MgNi2O4 (space group I41/amd) | r2SCAN meta-GGA | formation energy -1.61 eV/atom
normal spinel CoGa2O4 | r2SCAN+U+rVV10 | formation energy -1.95 eV/atom
La10Sn4O3 (space group I4/mmm) | r2SCAN+rVV10 | formation energy -1.63 eV/atom
BaFe2(PO4)2 (space group P21/c) | r2SCAN+U | formation energy -2.51 eV/atom